DFT results

Calculations on Hf on Y's site next to a vacancy of O in cubic Y2O3 [Ia-3] (charge 0, spin 1/2, on the Y site with 6 O at a mean 2.28 Å, about C1 symmetry, nucleus: Y with 5 O at 2.24 to 2.35 Å, with the most spin) with HSE06 (remark: hardly checked against measurements for such a metal; the orbital term is left out, and may be large; the isotropic part lacks core polarization) yield an yttrium-89 principal hyperfine coupling closest to zero of -19.8 MHz, a ⁸⁹Y hyperfine A-tensor eigenvalue of second-largest magnitude of -23.1 MHz and a largest-magnitude principal component of A(⁸⁹Y) of -34.0 MHz.